Computed values

Crystal	Symmetry	System	Functional	Remark	Result	measured
LaZnSi2	P21/m	-0.75% uniaxial strain parallel to [100]	AM05	-	density of states within about 0.2 eV of the Fermi level 0.363 states/eV per atom	-
Sr2Cu3O5	Cmmm	+2% biaxial strain in the (010) plane	BLYP	-	density of states within about 0.2 eV of the Fermi level 0.320 states/eV per atom	-
Mg6LaSc	P4/mmm	-	r2SCAN	-	density of states within about 0.2 eV of the Fermi level 0.509 states/eV per atom	-
LaRuPb	P4/nmm	-	PBEsol	-	density of states within about 0.2 eV of the Fermi level 1.023 states/eV per atom; shear modulus (Hill average) 21.72 GPa; Young's modulus (Hill average) 58.95 GPa; elastic constant C11 126.2 GPa; elastic constant C12 68.32 GPa; elastic constant C13 32.83 GPa	-
Ca4AuO5	I4/m	-	SCAN+rVV10	-	density of states within about 0.2 eV of the Fermi level 0.422 states/eV per atom	-
rhodium	R-3m	-	r2SCAN	-	density of states within about 0.2 eV of the Fermi level 1.489 states/eV per atom; mean Fermi velocity 4.101 10⁵ m/s	-
Heusler MnCo2Sn	-	+1% uniaxial strain parallel to [110]	PBEsol+SOC	-	density of states within about 0.2 eV of the Fermi level 0.319 states/eV per atom; largest spin moment on one atom 3.136 μB; largest orbital moment on one atom, in size 0.034 μB	unstrained MnCo2Sn (L2_1, Fm-3m): ordered moment 3.6 μB (for Mn)
gamma titanium aluminide	-	+4.5% shear deformation between [110] and [001]	HSE06	-	density of states within about 0.2 eV of the Fermi level 0.556 states/eV per atom; mean Fermi velocity 5.418 10⁵ m/s; energy relative to the unstrained cell 13.07 meV/atom; shear stress 5.787 GPa	-
Ru3Pt2Ag	Cm	(001) plane strained biaxially by +1%, remaining dimensions unchanged	r2SCAN	-	density of states within about 0.2 eV of the Fermi level 1.121 states/eV per atom; energy relative to the unstrained cell 5.176 meV/atom; mean in-plane stress, positive in tension 5.531 GPa	-
Hf2SiGe	Fm-3m	at 12 GPa	PBEsol	-	density of states within about 0.2 eV of the Fermi level 1.108 states/eV per atom; mean Fermi velocity 3.829 10⁵ m/s	-
ordered TiSi0.75Ge0.25	P2/m	+4.5% strain along the [100] axis, no transverse cell relaxation	r2SCAN+rVV10	-	density of states within about 0.2 eV of the Fermi level 0.578 states/eV per atom	-
SeTe	C2/m	ε_biax = -2% in the (001) plane	r2SCAN+D3(BJ)	-	density of states within about 0.2 eV of the Fermi level 0.248 states/eV per atom; mean Fermi velocity 8.139 10⁵ m/s; energy relative to the unstrained cell 4.938 meV/atom; mean in-plane stress, positive in tension -1.359 GPa	-
Ba2IrO4	I4/mmm	(001) plane strained biaxially by +2%, remaining dimensions unchanged	MS-B86bl	-	density of states within about 0.2 eV of the Fermi level 0.603 states/eV per atom; energy relative to the unstrained cell 10.47 meV/atom; mean in-plane stress, positive in tension 5.229 GPa	-
ordered InP0.5Sb0.5	P-4m2	external pressure of 4.5 GPa	LDA	-	density of states within about 0.2 eV of the Fermi level 0.371 states/eV per atom; mean Fermi velocity 10.20 10⁵ m/s	-
Ni3Bi	I4/mmm	-	LDA+SOC	-	density of states within about 0.2 eV of the Fermi level 0.887 states/eV per atom	-
Mn4Ni5	I4/mmm	-	HISS	not the ground state	density of states within about 0.2 eV of the Fermi level 0.362 states/eV per atom; spin polarisation near the Fermi level -41.53 %; largest spin moment on one atom 3.966 μB	-